Formula; Space group; Case; Functional; Cell parameter a [Å]; Lattice parameter c [Å]; ρ [g/cm³]; Mean nearest-neighbour distance [Å]; Smallest first-neighbour distance of aluminum [Å]; d_max from Al to its first coordination shell [Å]
Al2 Mo1 N4 W1; P3m1; -1.5% uniaxial strain parallel to [0001]; PBEsol; 2.993; 22.65; 7.366; 1.891; 1.833; 1.876